Relaxed structures from a DFT study of an As vacancy near the interface of pseudomorphic Al0.25Ga0.75As on GaAs(001)

They can include metastable forms and reference structures, such as a clean host or a free molecule. Learned potentials proposed many of the starting structures, and made any amorphous part.

A periodic cell (Al12As95Ga84, net moment 1 μB), relaxed in HSE06:
191
Lattice="11.3359 0 0 0 11.3359 0 0 0 34.0223" pbc="T T T"
As 1.403 1.441 0.715
As 7.067 1.447 0.725
As 4.245 4.283 0.718
As 9.907 4.285 0.719
As 1.396 7.127 0.73
As 7.069 7.107 0.713
As 4.238 9.955 0.721
As 9.913 9.955 0.717
Ga 2.818 0.034 2.149
Ga 8.496 0.035 2.139
Ga 11.33 2.87 2.135
Ga 2.814 5.696 2.134
Ga 8.482 5.697 2.145
Ga 5.655 8.529 2.131
Ga 5.654 2.87 2.154
Ga 11.328 8.563 2.164
As 4.229 7.116 3.546
As 7.069 9.954 3.544
As 4.222 1.46 3.572
As 9.915 1.458 3.558
As 1.408 4.278 3.56
As 7.066 4.286 3.582
As 9.91 7.117 3.551
As 1.396 9.997 3.606
Ga 5.65 0.034 4.961
Ga 2.807 2.869 5.016
Ga 8.509 2.865 4.984
Ga 5.614 5.699 4.99
Ga 11.323 5.699 4.971
Ga 2.82 8.529 4.972
Ga 8.492 8.54 4.954
Ga -0.001 0.122 5.05
As 7.073 1.445 6.378
As 4.181 4.303 6.449
As 9.927 4.288 6.407
As 1.413 7.095 6.39
As 7.051 7.132 6.357
As 4.224 9.965 6.381
As 9.91 9.96 6.372
As 1.357 1.602 6.544
Ga 8.476 5.719 7.747
Ga 2.771 0.029 7.782
Ga 8.502 0.032 7.787
Ga 5.675 2.892 7.777
Ga 5.65 8.538 7.782
Ga 11.313 8.514 7.763
Ga 2.701 5.657 7.954
Ga 0.009 3.15 8.117
As 4.287 1.392 9.161
As 9.919 1.435 9.211
As 7.121 4.252 9.198
As 9.973 7.022 9.165
As 4.263 7.1 9.197
As 1.42 9.895 9.199
As 7.124 9.898 9.191
Ga 0.188 5.259 10.092
Ga 8.507 2.808 10.647
Ga 5.7 5.679 10.57
Ga 2.821 8.45 10.627
Ga 8.552 8.446 10.601
Ga 5.695 11.284 10.626
Ga 11.32 11.307 10.575
Ga 3.063 2.608 10.831
As 1.361 6.886 11.829
As 10.013 4.256 11.914
As 1.386 1.376 12.041
As 7.084 1.383 12.039
As 4.295 4.279 12.041
As 7.108 7.065 12.02
As 4.248 9.884 12.024
As 9.938 9.884 12.017
Ga 0.025 8.374 13.33
Ga 11.318 2.849 13.428
Ga 8.57 5.637 13.376
Ga 2.791 5.67 13.404
Ga 5.681 8.476 13.437
Ga 8.517 11.299 13.441
Ga 5.692 2.798 13.464
Ga 2.852 11.29 13.457
As 9.933 1.393 14.843
As 7.132 4.237 14.826
As 4.248 7.053 14.831
As 9.94 7.051 14.835
As 1.409 9.834 14.801
As 4.252 1.395 14.865
As 1.427 4.228 14.851
As 7.094 9.892 14.858
Ga 5.684 5.642 16.243
Ga 0.012 11.284 16.236
Ga 2.836 2.815 16.279
Ga 8.517 2.808 16.268
Ga 0.012 5.644 16.267
Ga 2.844 8.474 16.26
Ga 8.519 8.472 16.261
Ga 5.679 11.312 16.276
As 1.417 1.377 17.673
As 7.093 1.399 17.688
As 4.267 4.235 17.68
As 9.928 4.231 17.687
As 1.424 7.064 17.687
As 7.091 7.06 17.676
As 4.255 9.896 17.684
As 9.93 9.896 17.68
Ga 0.007 2.805 19.099
Ga 5.676 2.819 19.108
Ga 8.507 5.649 19.105
Ga 2.847 5.652 19.104
Ga 0.009 8.484 19.107
Ga 5.676 8.481 19.101
Ga 2.84 11.316 19.106
Ga 8.513 11.317 19.104
As 4.253 1.404 20.527
As 9.922 1.403 20.53
As 1.424 4.232 20.52
As 7.089 4.238 20.531
As 4.256 7.073 20.529
As 9.921 7.072 20.527
As 1.421 9.905 20.531
As 7.09 9.904 20.525
Al 0.006 5.655 21.937
Al 5.673 5.659 21.945
Al 0.005 11.326 21.945
Al 5.673 11.326 21.941
Ga 2.838 2.824 21.953
Ga 8.507 2.824 21.955
Ga 2.839 8.492 21.955
Ga 8.506 8.492 21.954
As 1.413 1.408 23.368
As 7.08 1.407 23.367
As 4.256 4.251 23.368
As 9.926 4.252 23.366
As 1.412 7.074 23.365
As 7.081 7.076 23.369
As 4.257 9.92 23.367
As 9.924 9.919 23.368
Ga 2.836 -0.001 24.792
Ga 8.503 -0.001 24.792
Ga 0.002 2.833 24.792
Ga 5.669 2.833 24.792
Ga 2.835 5.667 24.791
Ga 8.504 5.667 24.791
Ga 0.001 8.5 24.791
Ga 5.669 8.501 24.792
As 4.248 1.422 26.216
As 9.916 1.422 26.215
As 1.415 4.255 26.215
As 7.083 4.255 26.215
As 4.248 7.089 26.214
As 9.916 7.09 26.215
As 1.415 9.923 26.215
As 7.083 9.923 26.215
Al 5.666 0.008 27.63
Al 11.334 0.009 27.63
Ga 2.832 2.842 27.641
Ga 8.501 2.842 27.641
Al 5.666 5.676 27.63
Al 11.334 5.676 27.629
Ga 2.832 8.51 27.64
Ga 8.5 8.51 27.641
As 1.405 1.428 29.057
As 7.074 1.425 29.053
As 4.249 4.27 29.055
As 9.918 4.269 29.054
As 1.406 7.093 29.053
As 7.073 7.094 29.055
As 4.25 9.937 29.054
As 9.917 9.938 29.054
Ga 2.829 0.017 30.478
Ga 8.496 0.017 30.479
Ga 5.663 2.85 30.477
Ga 11.331 2.854 30.483
Ga 2.827 5.685 30.48
Ga 8.496 5.685 30.478
Ga 5.662 8.52 30.48
Ga 11.331 8.519 30.477
As 4.244 1.438 31.901
As 9.908 1.44 31.902
As 1.407 4.278 31.909
As 7.076 4.272 31.899
As 4.24 7.108 31.902
As 9.91 7.108 31.9
As 1.408 9.94 31.899
As 7.076 9.941 31.905
Al 5.659 0.026 33.322
Al 11.329 0.026 33.314
Ga 2.828 2.858 33.325
Ga 8.491 2.86 33.327
Al 5.659 5.691 33.314
Al 11.325 5.703 33.325
Ga 2.823 8.528 33.327
Ga 8.496 8.526 33.326

A periodic cell (Al12As95Ga84, net moment 1 μB), relaxed in HSE06:
191
Lattice="11.3359 0 0 0 11.3359 0 0 0 34.0223" pbc="T T T"
As 1.402 1.44 0.714
As 7.066 1.445 0.724
As 4.244 4.282 0.717
As 9.906 4.284 0.718
As 1.395 7.125 0.729
As 7.069 7.105 0.712
As 4.237 9.953 0.72
As 9.913 9.954 0.716
Ga 2.817 0.032 2.148
Ga 8.495 0.034 2.138
Ga 11.33 2.869 2.135
Ga 2.814 5.694 2.133
Ga 8.482 5.695 2.144
Ga 5.654 8.527 2.131
Ga 5.654 2.868 2.153
Ga 11.328 8.562 2.163
As 4.228 7.114 3.546
As 9.909 7.116 3.55
As 7.068 9.952 3.543
As 4.222 1.458 3.571
As 9.915 1.456 3.557
As 1.408 4.277 3.559
As 7.066 4.285 3.581
As 1.396 9.996 3.605
Ga 5.65 0.032 4.96
Ga 11.334 0.12 5.05
Ga 2.807 2.867 5.014
Ga 8.508 2.863 4.983
Ga 5.614 5.697 4.989
Ga 11.323 5.698 4.97
Ga 2.82 8.528 4.971
Ga 8.491 8.539 4.953
As 7.073 1.443 6.377
As 4.182 4.301 6.446
As 9.927 4.287 6.406
As 1.413 7.093 6.389
As 7.051 7.13 6.357
As 4.223 9.963 6.38
As 9.91 9.958 6.372
As 1.358 1.601 6.543
Ga 8.477 5.717 7.747
Ga 2.77 0.027 7.781
Ga 8.502 0.03 7.786
Ga 5.675 2.891 7.775
Ga 5.649 8.536 7.781
Ga 11.313 8.511 7.762
Ga 2.702 5.654 7.95
Ga 0.01 3.148 8.115
As 4.286 1.391 9.16
As 9.918 1.435 9.209
As 7.119 4.251 9.197
As 9.975 7.019 9.166
As 4.261 7.098 9.195
As 1.419 9.894 9.198
As 7.124 9.897 9.19
Ga 0.19 5.256 10.095
Ga 8.506 2.807 10.646
Ga 5.698 5.678 10.569
Ga 2.82 8.449 10.626
Ga 8.552 8.445 10.6
Ga 5.694 11.283 10.625
Ga 11.319 11.306 10.573
Ga 3.063 2.607 10.831
As 1.361 6.886 11.829
As 10.011 4.255 11.914
As 1.385 1.375 12.04
As 7.083 1.383 12.037
As 4.293 4.278 12.04
As 7.106 7.064 12.019
As 4.247 9.884 12.022
As 9.937 9.884 12.016
Ga 0.024 8.374 13.329
Ga 11.316 2.849 13.427
Ga 8.568 5.636 13.375
Ga 2.79 5.67 13.403
Ga 5.679 8.476 13.436
Ga 8.516 11.298 13.44
Ga 5.691 2.797 13.463
Ga 2.851 11.289 13.456
As 9.932 1.392 14.842
As 7.13 4.237 14.825
As 4.247 7.053 14.831
As 9.938 7.051 14.835
As 1.408 9.833 14.8
As 4.25 1.394 14.864
As 1.426 4.228 14.85
As 7.093 9.891 14.857
Ga 5.683 5.641 16.242
Ga 0.011 11.284 16.235
Ga 2.834 2.814 16.278
Ga 8.515 2.807 16.267
Ga 0.01 5.643 16.267
Ga 2.843 8.473 16.259
Ga 8.518 8.471 16.26
Ga 5.678 11.311 16.275
As 1.416 1.377 17.672
As 7.091 1.398 17.688
As 4.266 4.234 17.679
As 9.927 4.231 17.686
As 1.423 7.064 17.686
As 7.09 7.059 17.675
As 4.253 9.896 17.683
As 9.928 9.895 17.68
Ga 0.005 2.804 19.099
Ga 5.675 2.818 19.107
Ga 8.506 5.648 19.104
Ga 2.846 5.651 19.103
Ga 0.008 8.483 19.106
Ga 5.675 8.48 19.1
Ga 2.838 11.316 19.105
Ga 8.511 11.316 19.103
As 4.252 1.403 20.526
As 9.921 1.402 20.529
As 1.423 4.231 20.519
As 7.088 4.238 20.53
As 4.255 7.072 20.529
As 9.92 7.071 20.526
As 1.42 9.905 20.53
As 7.089 9.903 20.524
Al 0.005 5.654 21.936
Al 5.672 5.658 21.944
Al 0.004 11.325 21.945
Al 5.672 11.325 21.94
Ga 2.837 2.823 21.953
Ga 8.506 2.823 21.954
Ga 2.838 8.492 21.954
Ga 8.505 8.491 21.953
As 1.412 1.407 23.367
As 7.079 1.406 23.366
As 4.255 4.25 23.367
As 9.925 4.25 23.365
As 1.411 7.072 23.364
As 7.08 7.075 23.368
As 4.256 9.919 23.366
As 9.923 9.918 23.367
Ga 0.001 2.832 24.791
Ga 5.668 2.832 24.791
Ga 2.834 5.666 24.791
Ga 8.503 5.666 24.791
Ga 0 8.499 24.79
Ga 5.668 8.5 24.791
Ga 2.835 11.334 24.791
Ga 8.502 11.334 24.791
As 4.247 1.421 26.215
As 9.915 1.421 26.214
As 1.414 4.254 26.214
As 7.082 4.254 26.214
As 4.247 7.088 26.213
As 9.915 7.088 26.214
As 1.414 9.922 26.214
As 7.082 9.922 26.214
Al 5.665 0.006 27.629
Al 11.334 0.008 27.63
Ga 2.831 2.841 27.641
Ga 8.5 2.841 27.64
Al 5.665 5.675 27.629
Al 11.333 5.675 27.629
Ga 2.831 8.508 27.64
Ga 8.499 8.509 27.64
As 1.405 1.426 29.056
As 7.074 1.424 29.052
As 4.248 4.268 29.054
As 9.917 4.268 29.053
As 1.405 7.092 29.053
As 7.073 7.093 29.054
As 4.249 9.935 29.053
As 9.916 9.936 29.053
Ga 2.829 0.015 30.477
Ga 8.495 0.015 30.478
Ga 5.662 2.849 30.476
Ga 11.33 2.853 30.482
Ga 2.826 5.684 30.479
Ga 8.496 5.683 30.477
Ga 5.662 8.518 30.48
Ga 11.33 8.518 30.476
As 4.243 1.436 31.9
As 9.907 1.438 31.901
As 1.406 4.277 31.908
As 7.075 4.27 31.898
As 4.239 7.106 31.901
As 9.909 7.106 31.899
As 1.407 9.939 31.898
As 7.075 9.94 31.904
Al 5.659 0.025 33.321
Al 11.328 0.025 33.313
Ga 2.827 2.857 33.324
Ga 8.491 2.858 33.325
Al 5.658 5.689 33.313
Al 11.324 5.701 33.325
Ga 2.822 8.527 33.326
Ga 8.495 8.525 33.325

A periodic cell (Al12As95Ga84, charge -1), relaxed in HSE06:
191
Lattice="11.3359 0 0 0 11.3359 0 0 0 34.0223" pbc="T T T"
As 1.421 1.391 0.748
As 7.075 1.42 0.737
As 4.248 4.258 0.729
As 9.93 4.253 0.729
As 1.402 7.103 0.749
As 7.087 7.074 0.737
As 4.249 9.922 0.737
As 9.928 9.926 0.737
Ga 8.508 0.008 2.158
Ga 0.015 2.838 2.16
Ga 5.651 2.837 2.169
Ga 2.817 5.665 2.16
Ga 8.518 5.665 2.169
Ga 0.006 8.538 2.204
Ga 5.661 8.494 2.158
Ga 2.827 11.301 2.204
As 4.224 1.423 3.591
As 9.942 1.417 3.571
As 1.416 4.252 3.589
As 7.085 4.251 3.572
As 4.227 7.085 3.57
As 9.946 7.079 3.591
As 7.084 9.919 3.554
As 1.417 9.92 3.687
Ga 8.52 2.829 4.979
Ga 5.649 5.674 4.978
Ga 8.517 8.515 4.974
Ga 5.652 11.323 4.974
Ga 0.026 0.103 5.102
Ga 2.808 2.831 5.052
Ga 0.026 5.671 5.052
Ga 2.808 8.399 5.102
As 7.126 1.373 6.357
As 4.281 4.234 6.408
As 9.889 4.269 6.409
As 7.043 7.13 6.357
As 4.207 9.943 6.399
As 9.962 9.895 6.399
As 1.329 1.629 6.603
As 1.504 6.873 6.603
Ga 2.791 0.06 7.802
Ga 5.726 2.796 7.751
Ga 8.444 5.707 7.751
Ga 0.042 8.442 7.803
Ga 5.64 8.528 7.795
Ga 8.529 11.311 7.795
Ga 11.247 3.23 8.221
Ga 2.922 5.273 8.22
As 9.886 1.421 9.218
As 4.263 1.453 9.173
As 7.085 4.251 9.2
As 9.906 7.05 9.173
As 4.284 7.082 9.218
As 1.417 9.919 9.207
As 7.085 9.919 9.199
Ga 2.917 3.288 10.184
Ga 11.252 5.216 10.185
Ga 0.04 0.068 10.606
Ga 8.446 2.788 10.636
Ga 5.724 5.715 10.636
Ga 2.793 8.435 10.606
Ga 8.538 8.512 10.608
Ga 5.631 11.327 10.608
As 1.517 1.638 11.799
As 1.316 6.865 11.799
As 7.045 1.375 12.044
As 9.888 4.219 11.998
As 4.281 4.284 11.998
As 7.124 7.128 12.044
As 4.206 9.902 11.999
As 9.963 9.937 11.999
Ga 2.809 0.104 13.303
Ga 0.023 8.399 13.303
Ga 0.031 2.824 13.352
Ga 5.647 2.826 13.421
Ga 2.802 5.679 13.352
Ga 8.522 5.677 13.421
Ga 5.651 8.521 13.427
Ga 8.518 11.318 13.427
As 1.417 9.919 14.716
As 4.226 1.419 14.834
As 9.944 1.422 14.811
As 1.417 4.251 14.815
As 7.085 4.251 14.825
As 4.225 7.082 14.811
As 9.942 7.084 14.834
As 7.085 9.919 14.848
Ga 5.66 0.007 16.245
Ga 2.818 2.84 16.245
Ga 8.516 2.835 16.232
Ga 0.015 5.662 16.242
Ga 5.653 5.667 16.23
Ga 2.828 8.538 16.199
Ga 8.509 8.495 16.247
Ga 0.005 11.301 16.197
As 1.407 1.395 17.651
As 7.088 1.424 17.662
As 4.246 4.253 17.669
As 9.925 4.253 17.669
As 1.424 7.106 17.651
As 7.079 7.077 17.662
As 4.246 9.922 17.664
As 9.926 9.919 17.664
Ga 2.83 0.001 19.084
Ga 8.504 0.002 19.079
Ga -0.001 2.82 19.077
Ga 5.669 2.838 19.084
Ga 2.834 5.682 19.077
Ga 8.5 5.665 19.084
Ga 0.003 8.501 19.084
Ga 5.665 8.501 19.08
As 4.251 1.418 20.513
As 9.917 1.415 20.518
As 1.416 4.251 20.503
As 7.085 4.251 20.52
As 4.251 7.087 20.518
As 9.918 7.085 20.513
As 1.417 9.919 20.518
As 7.085 9.919 20.51
Al -0.001 0 21.932
Al 5.668 0 21.928
Ga 2.834 2.838 21.934
Ga 8.501 2.833 21.942
Al -0.001 5.665 21.925
Al 5.668 5.669 21.932
Ga 2.834 8.503 21.941
Ga 8.501 8.503 21.937
As 1.413 1.415 23.358
As 7.079 1.411 23.361
As 4.255 4.256 23.36
As 9.924 4.256 23.36
As 1.411 7.078 23.358
As 7.081 7.082 23.361
As 4.256 9.925 23.361
As 9.922 9.923 23.361
Ga 2.834 0.002 24.785
Ga 8.501 0 24.786
Ga 0 2.835 24.785
Ga 5.667 2.834 24.786
Ga 2.833 5.668 24.785
Ga 8.502 5.669 24.786
Ga -0.001 8.501 24.785
Ga 5.668 8.503 24.786
As 4.25 1.418 26.215
As 9.919 1.418 26.213
As 1.417 4.251 26.214
As 7.085 4.251 26.214
As 4.25 7.085 26.213
As 9.919 7.085 26.215
As 1.417 9.919 26.214
As 7.085 9.919 26.214
Al 0 0.002 27.633
Al 5.668 0 27.632
Ga 2.833 2.835 27.644
Ga 8.502 2.834 27.643
Al 0 5.668 27.633
Al 5.667 5.669 27.632
Ga 2.834 8.501 27.644
Ga 8.501 8.503 27.643
As 1.41 1.415 29.062
As 7.081 1.411 29.059
As 4.255 4.256 29.059
As 9.924 4.257 29.059
As 1.413 7.078 29.062
As 7.079 7.082 29.059
As 4.256 9.924 29.059
As 9.923 9.925 29.059
Ga 2.834 0 30.488
Ga 8.502 0 30.491
Ga -0.001 2.838 30.494
Ga 5.668 2.833 30.488
Ga 2.834 5.665 30.494
Ga 8.501 5.67 30.488
Ga 0 8.503 30.488
Ga 5.668 8.503 30.492
As 4.252 1.415 31.911
As 9.918 1.418 31.915
As 1.417 4.251 31.923
As 7.085 4.251 31.909
As 4.251 7.086 31.915
As 9.918 7.087 31.911
As 1.417 9.919 31.91
As 7.085 9.919 31.918
Al 0.003 0.001 33.335
Al 5.666 0.001 33.339
Ga 8.5 2.837 33.345
Al 0.001 5.681 33.34
Al 5.669 5.666 33.334
Ga 2.83 8.502 33.346
Ga 8.504 8.501 33.35
Ga 2.833 2.821 33.351

A periodic cell (Al12As95Ga84, charge -1), relaxed in HSE06:
191
Lattice="11.3359 0 0 0 11.3359 0 0 0 34.0223" pbc="T T T"
As 1.41 1.421 0.729
As 7.082 1.419 0.737
As 4.276 4.247 0.749
As 9.9 4.266 0.749
As 1.414 7.074 0.729
As 7.078 7.076 0.737
As 4.248 9.929 0.737
As 9.93 9.918 0.737
Ga 2.83 0.017 2.169
Ga 8.509 0.007 2.158
Ga 5.702 2.841 2.204
Ga 0.003 2.85 2.16
Ga 2.829 5.653 2.161
Ga 8.466 5.662 2.204
Ga 0.002 8.486 2.17
Ga 5.659 8.496 2.158
As 4.244 1.444 3.591
As 9.919 1.441 3.57
As 1.416 4.252 3.589
As 4.25 7.062 3.571
As 9.925 7.058 3.591
As 1.416 9.919 3.572
As 7.084 9.92 3.554
As 7.084 4.251 3.687
Ga 5.681 0.016 4.974
Ga 11.33 0.019 4.978
Ga 2.839 8.484 4.979
Ga 8.488 8.487 4.974
Ga 2.836 2.86 5.051
Ga 8.605 2.86 5.102
Ga 5.564 5.642 5.102
Ga 11.333 5.643 5.051
As 1.434 1.388 6.409
As 7.06 1.461 6.399
As 7.108 7.042 6.399
As 1.399 7.115 6.409
As 4.295 9.878 6.357
As 9.874 9.961 6.357
As 10.13 4.164 6.603
As 4.039 4.339 6.603
Ga 8.476 0.028 7.795
Ga 5.607 2.877 7.803
Ga 8.562 5.626 7.802
Ga 5.693 8.475 7.795
Ga 11.297 8.56 7.751
Ga 2.872 11.279 7.751
Ga 0.395 2.746 8.22
Ga 2.438 5.757 8.22
As 4.215 1.405 9.173
As 9.922 1.385 9.218
As 7.085 4.251 9.207
As 4.247 7.118 9.218
As 9.954 7.098 9.173
As 1.417 9.919 9.2
As 7.085 9.919 9.198
Ga 2.38 2.751 10.184
Ga 0.453 5.751 10.184
Ga 5.677 0.037 10.608
Ga 8.569 2.875 10.606
Ga 5.6 5.628 10.605
Ga 8.492 8.466 10.608
Ga 2.88 8.558 10.636
Ga 11.289 11.28 10.636
As 4.03 4.151 11.799
As 10.139 4.352 11.799
As 1.385 1.386 11.998
As 7.102 1.461 11.999
As 7.067 7.041 11.999
As 1.448 7.116 11.998
As 9.876 9.88 12.044
As 4.293 9.959 12.044
Ga 5.564 2.858 13.302
Ga 8.605 5.644 13.302
Ga 2.842 0.021 13.421
Ga 8.483 0.017 13.427
Ga 11.325 2.866 13.351
Ga 2.844 5.637 13.352
Ga 5.686 8.486 13.427
Ga 11.327 8.482 13.421
As 7.085 4.251 14.716
As 4.249 1.442 14.834
As 9.922 1.443 14.811
As 1.417 4.251 14.815
As 4.246 7.06 14.811
As 9.919 7.062 14.833
As 1.417 9.919 14.825
As 7.085 9.919 14.848
Ga 0.001 0.015 16.229
Ga 5.661 0.008 16.244
Ga 8.466 2.84 16.199
Ga 2.828 2.85 16.245
Ga 0.005 5.652 16.242
Ga 5.703 5.663 16.197
Ga 2.833 8.488 16.232
Ga 8.508 8.495 16.247
As 1.415 1.422 17.669
As 7.082 1.422 17.664
As 9.898 4.244 17.651
As 4.273 4.261 17.651
As 1.415 7.079 17.669
As 7.085 7.078 17.664
As 4.244 9.916 17.662
As 9.927 9.925 17.662
Ga 8.503 0.002 19.08
Ga 5.667 2.838 19.084
Ga 11.322 2.834 19.077
Ga 2.848 5.669 19.077
Ga 8.502 5.665 19.084
Ga 0.003 8.504 19.084
Ga 5.666 8.5 19.079
Ga 2.83 11.335 19.084
As 4.25 1.417 20.513
As 9.916 1.416 20.518
As 1.417 4.251 20.503
As 7.085 4.251 20.518
As 4.253 7.087 20.518
As 9.919 7.086 20.513
As 1.417 9.919 20.52
As 7.085 9.919 20.51
Al 5.668 0 21.928
Al 11.335 0 21.932
Ga 2.829 2.834 21.934
Ga 8.501 2.834 21.941
Al 0.003 5.668 21.925
Al 5.668 5.669 21.932
Ga 2.835 8.502 21.942
Ga 8.501 8.502 21.937
As 1.412 1.413 23.36
As 7.079 1.412 23.361
As 4.253 4.255 23.358
As 9.925 4.257 23.358
As 1.412 7.08 23.36
As 7.081 7.081 23.361
As 4.256 9.925 23.361
As 9.922 9.923 23.361
Ga 2.834 0.001 24.786
Ga 8.501 0 24.786
Ga 0 2.835 24.786
Ga 5.666 2.834 24.786
Ga 2.833 5.668 24.786
Ga 8.503 5.668 24.786
Ga -0.001 8.502 24.786
Ga 5.668 8.502 24.786
As 4.25 1.418 26.215
As 9.918 1.418 26.213
As 1.417 4.251 26.214
As 7.085 4.251 26.214
As 4.25 7.085 26.213
As 9.918 7.085 26.215
As 1.417 9.919 26.214
As 7.085 9.919 26.214
Al -0.001 0.001 27.632
Al 5.668 0 27.632
Ga 2.833 2.835 27.644
Ga 8.503 2.834 27.644
Al 0 5.668 27.633
Al 5.666 5.668 27.633
Ga 2.834 8.502 27.643
Ga 8.501 8.503 27.643
As 1.412 1.413 29.06
As 7.08 1.412 29.059
As 4.253 4.258 29.062
As 9.926 4.255 29.062
As 1.411 7.08 29.059
As 7.079 7.081 29.059
As 4.257 9.923 29.059
As 9.922 9.925 29.059
Ga 2.835 0 30.488
Ga 8.501 0 30.492
Ga 0.003 2.834 30.494
Ga 5.668 2.834 30.488
Ga 2.83 5.669 30.494
Ga 8.501 5.668 30.488
Ga 5.668 8.502 30.491
Ga 11.334 8.503 30.488
As 4.253 1.416 31.911
As 9.918 1.417 31.915
As 1.417 4.251 31.924
As 7.085 4.251 31.91
As 4.25 7.086 31.915
As 9.917 7.086 31.911
As 1.417 9.919 31.909
As 7.085 9.919 31.918
Al 5.667 0.002 33.339
Ga 8.502 2.838 33.346
Al 5.667 5.666 33.335
Al 11.323 5.667 33.34
Ga 2.831 8.504 33.345
Ga 8.503 8.5 33.35
Al 0.002 11.335 33.334
Ga 2.847 2.835 33.351

A periodic cell (Al12As95Ga84, charge -2, net moment 1 μB), relaxed in HSE06:
191
Lattice="11.3359 0 0 0 11.3359 0 0 0 34.0223" pbc="T T T"
As 1.442 1.381 0.718
As 7.107 1.384 0.713
As 4.287 4.226 0.718
As 9.959 4.224 0.71
As 1.444 7.045 0.71
As 7.114 7.049 0.719
As 4.284 9.897 0.713
As 9.954 9.889 0.719
Ga 5.696 8.472 2.146
Ga 8.531 11.307 2.146
Ga 0.032 2.804 2.154
Ga 5.702 2.804 2.157
Ga 2.863 5.635 2.154
Ga 8.545 5.635 2.15
Ga 0.032 8.458 2.15
Ga 2.863 11.302 2.157
As 4.273 1.395 3.562
As 9.952 1.381 3.556
As 1.444 4.223 3.566
As 7.141 4.214 3.559
As 9.966 7.038 3.575
As 4.286 7.051 3.556
As 1.454 9.863 3.559
As 7.117 9.886 3.553
Ga 2.855 2.812 5.012
Ga 8.56 2.804 5.013
Ga 0.044 5.624 5.038
Ga 5.715 5.632 4.975
Ga 2.863 8.444 5.013
Ga 8.539 8.465 4.982
Ga 0.035 11.288 4.976
Ga 5.696 11.307 4.98
As 1.439 1.357 6.383
As 7.114 1.386 6.385
As 4.311 4.229 6.383
As 7.13 7.048 6.393
As 4.282 9.89 6.385
As 9.956 9.873 6.393
As 9.999 4.178 6.461
As 1.49 7.005 6.461
Ga 2.918 0.019 7.834
Ga 5.648 2.749 7.834
Ga 8.533 5.61 7.828
Ga 0.058 8.47 7.828
Ga 5.717 8.495 7.804
Ga 8.509 11.286 7.804
Ga 0.067 2.712 7.944
Ga 2.955 5.6 7.944
As 9.883 1.336 9.241
As 7.058 4.24 9.218
As 9.97 7.034 9.229
As 4.332 7.12 9.24
As 1.428 9.945 9.218
As 7.071 9.932 9.225
As 4.069 1.598 9.281
Ga 1.625 4.043 9.332
Ga 5.567 0.101 10.558
Ga 8.485 2.822 10.61
Ga 2.846 8.519 10.609
Ga 8.509 8.494 10.633
Ga 0.055 0.05 10.709
Ga 0.037 5.63 10.725
Ga 5.617 5.613 10.709
As 1.531 1.636 11.83
As 4.031 4.138 11.83
As 7.036 1.435 12.027
As 7.078 7.086 12.039
As 9.918 9.925 12.038
As 4.232 9.967 12.027
As 9.894 4.22 12.072
As 1.447 7.109 12.071
Ga 2.75 0.119 13.329
Ga 5.548 2.918 13.329
Ga 8.475 0.017 13.425
Ga 0.044 2.761 13.389
Ga 2.906 5.624 13.39
Ga 5.65 8.529 13.425
Ga 8.48 5.675 13.459
Ga 11.328 8.524 13.459
As 4.227 1.44 14.82
As 7.031 4.245 14.834
As 1.41 4.258 14.83
As 1.423 9.972 14.833
As 9.904 1.426 14.853
As 4.241 7.099 14.853
As 9.918 7.086 14.871
As 7.073 9.931 14.86
Ga 5.64 0.028 16.237
Ga 2.82 2.848 16.24
Ga 8.473 2.844 16.241
Ga 2.823 8.53 16.241
Ga 11.32 0.01 16.257
Ga 0.01 5.658 16.257
Ga 5.657 5.683 16.257
Ga 8.493 8.51 16.267
As 1.409 1.426 17.687
As 7.069 1.423 17.685
As 4.241 4.259 17.687
As 9.906 4.254 17.682
As 1.414 7.097 17.682
As 7.078 7.088 17.696
As 4.245 9.935 17.685
As 9.915 9.925 17.696
Ga 2.825 0.009 19.096
Ga 8.491 0.007 19.096
Ga 5.659 2.842 19.096
Ga 11.326 2.838 19.094
Ga 2.83 5.678 19.094
Ga 8.5 5.67 19.1
Ga 5.66 8.512 19.096
Ga 11.334 8.503 19.1
As 4.248 1.419 20.533
As 9.916 1.417 20.533
As 1.413 4.254 20.529
As 7.083 4.251 20.534
As 4.251 7.088 20.533
As 9.92 7.084 20.535
As 1.416 9.92 20.534
As 7.082 9.921 20.534
Al -0.001 -0.001 21.94
Al 5.666 0.001 21.941
Ga 2.831 2.836 21.945
Ga 8.502 2.833 21.948
Al 0.001 5.666 21.942
Al 5.669 5.669 21.94
Ga 2.835 8.502 21.948
Ga 8.502 8.501 21.947
As 1.417 1.408 23.37
As 7.085 1.407 23.371
As 9.928 4.249 23.371
As 4.259 4.251 23.37
As 1.418 7.075 23.371
As 7.086 7.076 23.371
As 4.26 9.919 23.371
As 9.928 9.918 23.371
Ga 0.006 2.827 24.79
Ga 5.673 2.828 24.789
Ga 2.841 5.662 24.79
Ga 8.509 5.661 24.789
Ga 0.007 8.495 24.789
Ga 5.675 8.496 24.79
Ga 2.84 11.33 24.789
Ga 8.508 11.329 24.79
As 4.262 1.406 26.216
As 9.93 1.405 26.217
As 1.428 4.239 26.217
As 7.096 4.239 26.216
As 4.262 7.074 26.217
As 9.93 7.073 26.217
As 1.428 9.907 26.216
As 7.096 9.907 26.217
Ga 2.846 2.821 27.641
Ga 8.514 2.821 27.641
Al 0.013 5.655 27.631
Al 5.681 5.655 27.629
Ga 2.847 8.489 27.641
Ga 8.515 8.489 27.64
Al 0.012 11.323 27.629
Al 5.68 11.324 27.63
As 1.429 1.393 29.053
As 7.098 1.395 29.054
As 4.274 4.238 29.053
As 9.941 4.237 29.054
As 1.431 7.062 29.054
As 7.098 7.062 29.053
As 4.273 9.906 29.054
As 9.941 9.906 29.053
Ga 0.019 2.813 30.481
Ga 5.687 2.816 30.481
Ga 2.855 5.648 30.481
Ga 8.521 5.649 30.481
Ga 0.019 8.483 30.481
Ga 5.687 8.483 30.481
Ga 2.852 11.317 30.481
Ga 8.521 11.316 30.481
As 4.274 1.394 31.898
As 9.942 1.392 31.901
As 1.444 4.223 31.898
As 7.108 4.228 31.9
As 4.276 7.062 31.901
As 9.943 7.061 31.899
As 1.44 9.895 31.9
As 7.109 9.894 31.9
Ga 2.861 2.807 33.337
Ga 8.527 2.809 33.333
Al 0.028 5.64 33.315
Al 5.694 5.643 33.324
Ga 2.858 8.477 33.333
Ga 8.527 8.476 33.334
Al 0.025 11.309 33.324
Al 5.692 11.312 33.318
